HSE06+D3 gives Al3Ga5Se5Te3 in P3m1, #156 (at 1 GPa) a calculated band gap of 1.1 eV.
rVV10 gives coronene (C24H12) (at 2 GPa) a lowest optical phonon at the zone centre (negative if imaginary) of 51.69 cm⁻¹.
LDA predicts that Hf3Se7TeZr in P3m1, #156 has a density of states within about 0.4 eV of the Fermi level of 0.192 states/eV per atom.
optB86b-vdW gives Al4Co2Sc3 in P-6, #174 (spins ferromagnetic) a calculated band gap of 0.0 eV.
PET-OMat-S (machine-learned potential) predicts that AgPdSn in F-43m, #216 (on the lattice of AgAuSn) has a longitudinal speed of sound in a polycrystal of 2.884 km/s, a transverse speed of sound in a polycrystal of 0.935 km/s and an elastic Debye temperature of 111.1 K.
PBEsol predicts that AlFeTl in I4mm, #107 has a density of 9.804 g/cm³, a mean distance to the nearest neighbour of 2.560 Å, a lattice constant a of 3.165 Å and a mean distance from the Tl site to its 10 nearest neighbours of 2.953 Å.
LDA predicts that HfSe in P63/mmc has a volume of 18 Å³ per atom.
HSE06 gives BiISr2 in R-3m, #166 a formation energy of -1.4 eV per atom.
r²SCAN+SOC predicts that Pt4Si5V in P3m1, #156 (+0.8% biaxial strain in the (0001) plane) has a density of states within about 0.2 eV of the Fermi level of 0.339 states/eV per atom, an energy relative to the unstrained cell of 1.971 meV/atom and a mean in-plane stress, positive in tension of 2.497 GPa.
HSE06+D3(BJ) predicts that C6H8O4 in P1, #1 (at 4 GPa) (remark: doubtful) has a hole mass (harmonic mean over directions) of 4.486 m_e.
PBEsol predicts that Ac2BiK2Li4Sb3 in Cm, #8 has a volume of 30 Å³ per atom.
r2SCAN predicts that Ca4CdSn2 in R-3m, #166 (at 2 GPa) has a lattice constant a of 5.294 Å, a lattice constant c of 25.84 Å, a density of 4.052 g/cm³, a mean distance to the nearest neighbour of 3.210 Å, a shortest distance from Sn to its first shell of neighbours of 3.186 Å and a longest distance from Sn to its first shell of neighbours of 3.290 Å.